| crystal | space group | system | theory | result |
|---|---|---|---|---|
| AsB2Sb | #115 | on the lattice of B2SbP | PET-OMat-S (machine-learned potential) | G_VRH 103.8 GPa; polycrystalline Young's modulus (Hill) 253.9 GPa; elastic tensor component C11 302.8 GPa; elastic tensor component C12 54.64 GPa; elastic tensor component C13 100.2 GPa; elastic tensor component C33 261.1 GPa |
| CGe3Si2 | #156 | - | MACE-MPA-0 (machine-learned potential) | G_VRH 34.39 GPa; polycrystalline Young's modulus (Hill) 90.78 GPa; elastic tensor component C11 124.3 GPa; elastic tensor component C12 56.75 GPa; elastic tensor component C13 57.08 GPa; elastic tensor component C33 174.0 GPa |
| 4H-CGe | #186 | started as P63mc (form 2) | GFN1-xTB (tight binding) | G_VRH 108.7 GPa; polycrystalline Young's modulus (Hill) 265.9 GPa; relative total energy (P3m1 phase taken as zero) 1.07 meV/atom; ν_H 0.223; theoretical Vickers hardness (H_v, empirical model) 16.42 GPa |
| Ge3N8Si3 | #166 | - | PET-OMat-S (machine-learned potential) | G_VRH 210.0 GPa; polycrystalline Young's modulus (Hill) 494.9 GPa; elastic tensor component C11 573.7 GPa; elastic tensor component C12 128.5 GPa; elastic tensor component C13 71.40 GPa; elastic tensor component C33 620.1 GPa |
| GaInO6Sc2 | #164 | - | MACE-MPA-0+D3(BJ) (machine-learned potential) | G_VRH 44.21 GPa; polycrystalline Young's modulus (Hill) 121.1 GPa; elastic tensor component C11 230.4 GPa; elastic tensor component C12 188.2 GPa; elastic tensor component C13 81.13 GPa; elastic tensor component C33 245.6 GPa |
| O3PbRu | #221 | - | SevenNet-0 (machine-learned potential) | G_VRH 19.33 GPa; polycrystalline Young's modulus (Hill) 55.85 GPa; elastic tensor component C11 173.9 GPa; elastic tensor component C12 166.0 GPa; elastic tensor component C44 47.19 GPa; ν_H 0.445 |
| GaIn2N3 | #164 | on the lattice of AlIn2N3 | PET-OMAD-S (machine-learned potential) | G_VRH 111.5 GPa; polycrystalline Young's modulus (Hill) 284.5 GPa; elastic tensor component C11 362.3 GPa; elastic tensor component C12 160.1 GPa; elastic tensor component C13 110.3 GPa; elastic tensor component C33 414.8 GPa |
| L12 PdCu3 | Pm-3m | - | EAM (force field) | G_VRH 31.62 GPa; polycrystalline Young's modulus (Hill) 87.39 GPa; elastic tensor component C11 140.6 GPa; elastic tensor component C12 114.7 GPa; elastic tensor component C44 56.52 GPa; ν_H 0.382 |